Simulation summary

r2SCAN+rVV10 run on clean NiSi(010) surface (indexed in Pnma with b as the shortest axis), surface Si atom (bonded to 4 Ni and Si, and to C of the adsorbate; 0.1 Å above the adsorbate-free surface's top heavy atom) beside reacted CF3 (split into CF2 (on Si) and F (on Si)), 0.89 nm⁻² coverage (remark: the thin slab distorts; the surface is metastable, as it has a lower form; other products may be lower) finished: shortest bond length Si-Ni = 2.30 Å, longest bond length Si-Ni = 2.42 Å, bond length Si-Si = 2.48 Å, bond length Si-C (to the adsorbate) = 2.01 Å